formula	space group	system	measured	functional	remark	result
ordered GaP0.75As0.25	P2221	-	GaP0.75As0.25 (alloy, F-43m): band gap = 2.12 eV (300 K, indirect, single-crystal epitaxial film, optical measurement)	r2SCAN	-	calculated largest gap near E_F 1.718 eV; calculated ε(lowest unoccupied) − ε(highest occupied) 1.718 eV
ordered Ba0.5Sr0.5Al2	F-43m	neutral Ba vacancy (V_Ba), supercell size: 24 atoms, reference: pure elements	-	LAK	doubtful: it includes the strain energy of another functional's geometry	ΔE_f 1.9 eV